1. orthorhombic Cu2Ag3Al4 in Fmm2: BEEF-vdW (remark: doubtful: it includes the strain energy of another functional's geometry) enthalpy of mixing ΔH_mix from the I4/mmm end members Cu5Al4 and Ag5Al4 46.39 meV per atom